Simulation summary

compound	symmetry	system	theory	remark	result	observed
cubic CsRb₃H₄	Pm-3m, #221	-	PBE	-	mean electron effective mass 0.48 m_e	-
rhombohedral GeTiO₃	R-3, #148	nanosheet, 2 layers	rev-vdW-DF2	-	mean distance to the nearest neighbour 1.933 Å; height between the outermost atoms 10.67 Å; mean spacing of the layers 6.564 Å	-
zinc-blende SiC	-	(110) facet, 9.3 Å film, hydrogen-capped	optB88-vdW	-	ionization energy 5.35 eV	-
hexagonal Mg₅Pb	P-62m, #189	(10-10) facet, 14.5 Å film	LDA	-	work function 3.60 eV	-
rhombohedral Sb	-	Si on a lattice site (Si(Sb)), 1 in 32	PBEsol	doubtful	density of states within about 0.4 eV of the Fermi level 0.181 states/eV per atom	-
rhombohedral Y₂AlGaO₆	R3, #146	-	PBEsol	-	density 5.807 g/cm³; mean distance to the nearest neighbour 1.967 Å; lattice constant a 5.335 Å; lattice constant c 12.89 Å; mean distance from Y to its 6 nearest neighbours 2.345 Å	-
PbPTe3	R-3	sheet, 2 layers	LDA	-	cleavage energy 0.22 J/m2	-
hexagonal ZrTiN₂	P-6m2, #187	neutral vacant N site (Va(N)), 36-atom cell	optB88-vdW	-	density of states within about 0.4 eV of the Fermi level 0.339 states/eV per atom	-
rhombohedral Zn₂SnGeO₆	R3, #146	neutral antisite Ge on the Sn sublattice (Ge(Sn)), 40-atom cell	LDA	-	mean outward shift of the defect site's first shell of neighbours -0.132 Å; largest shift of a host atom 0.192 Å	-
Pd2GeSi	Pmn21	-	revPBE	doubtful: it includes the strain energy of another functional's geometry	formation energy -0.43 eV/atom	-
monoclinic Si₅C₂Ge₃	Cm, #8	neutral vacant Si site (Va(Si)) (site 4 of 5), 30-atom cell, from the pure elements	SevenNet-l3i5 (machine-learned potential)	doubtful: it relaxed to a cell whose proportions differ from the given one's by over 8%	formation energy 1.00 eV	-
orthorhombic Ga₄AlP₅	Imm2, #44	(100) facet, 7.8 Å film	HSE06@PBE	-	ionization energy 5.91 eV	-
hexagonal TaGe₂	P6₂22, #180	(0001) facet, 9.1 Å film	r2SCAN	-	density of states within about 0.2 eV of the Fermi level 0.754 states/eV per atom	-
B3 TiC	-	(110) facet, 6.7 Å film	PBEsol	-	electron affinity 3.45 eV	-
cubic Zr₄Pd₂O	Fd-3m, #227	N-on-O substitution (N(O)), 1 in 4	PBEsol	-	density of states within about 0.4 eV of the Fermi level 0.945 states/eV per atom	-
GaAs	-	film, in (10-10) orientation,, about 10 Å thick, with P for the outermost As	PBE	-	ionization energy 5.18 eV	-
CsTl3Sn2Cl12	P-4m2	-	LDA	doubtful: it includes the strain energy of another functional's geometry	formation energy -1.36 eV/atom	-
beta-Ti₃Au	-	Ag-on-Au substitution (Ag(Au)), 1 in 8	optB86b-vdW	doubtful: it includes the strain energy of another functional's geometry	substitution energy 1.52 eV	-
orthorhombic W₂Se₃Te	Pmn2₁, #31	-	rev-vdW-DF2	doubtful	mean electron effective mass 0.61 m_e	-
hexagonal ThCoSn	P-62m, #189	-	r2SCAN	-	lattice constant a 7.340 Å; lattice constant c 4.051 Å	-
orthorhombic YCu₂	Imma, #74	neutral vacant Cu site (Va(Cu)), 24-atom cell	PBEsol	-	density of states within about 0.4 eV of the Fermi level 0.641 states/eV per atom	-
C40 TaSi₂	P6₂22, #180	(0001) facet, 10.9 Å film	PBE	-	work function 4.35 eV	TaSi2 (P6222): work function 4.71 eV (298 K)
ScSbO4	I-4	Lu substituting for Sc, 1 in 8	r2SCAN+D3(BJ)-ATM	-	substitution energy 0.03 eV	-
monoclinic SiSn	Cm, #8	B-on-Si substitution (B(Si)) (site 5 of 5), 1 in 15	r2SCAN	doubtful	substitution energy 1.01 eV	-